AlZr2N (space group P6_3/mmc) | DFT (PBE) | E_f -1.10 eV per atom
RhKCs2F6 (space group Fm-3m) | r2SCAN+rVV10 | E_f -2.71 eV per atom
OsTi5Sb (space group R3m) | DFT (r2SCAN) | E_f -0.32 eV per atom
ThSr2S3 (space group C2/m) | DFT (r2SCAN) | E_f -2.20 eV per atom
beta-indium monochloride | r2SCAN+rVV10 | E_f -0.94 eV per atom; vs measured: InCl (P213): formation enthalpy = -44.5 kcal/mol (298 K)
Ba2BH4Br3 (space group R3m) | r2SCAN+rVV10 | E_f -1.40 eV per atom
CdMgCa2 (space group Fm-3m) | DFT (r2SCAN) | E_f -0.22 eV per atom
BaSr3 (space group Pm-3m) | DFT (PBEsol) | E_f 0.01 eV per atom
InBaNaAs2 (space group Cmc2_1) | hybrid DFT (HSE06) | E_f -0.83 eV per atom
Pb3AlZr5 (space group P6_3/mcm) | DFT (r2SCAN) | E_f -0.45 eV per atom
TiSnO4 (space group Cmmm) | hybrid DFT (HSE06) | E_f -2.41 eV per atom
Hg3Mg4P2 (space group I4/mmm) | DFT (r2SCAN) | E_f -0.24 eV per atom
FeNi2Si (space group P4/mmm) | DFT (r2SCAN) | E_f -0.32 eV per atom
Ru2Lu3Ge3 (space group Cmcm) | DFT (r2SCAN) | E_f -0.82 eV per atom
NaRb2SbF6 (space group Fm-3m) | DFT (r2SCAN) | E_f -2.78 eV per atom
IO2F (space group C2) | DFT (r2SCAN) | E_f -0.58 eV per atom